[DFT (r2SCAN)] KAlC2N4(210) surface in P-4n2, #118: γ_surf = 0.62 J/m²
[the study of a defect in DD-RSH-CAM (with r2SCAN's lattice and size correction)] CuAgBaTe2 in Pnma, #62, H_i: DD-RSH-CAM donor transition level below the conduction band minimum = 1.12 eV, EA − E_VBM of the defect (DD-RSH-CAM) = 0.70 eV, deepest defect level from the nearest band edge (DD-RSH-CAM) = 0.70 eV, DD-RSH-CAM formation energy of H_i⁺ at the VBM referenced to H2 gas = 1.49 eV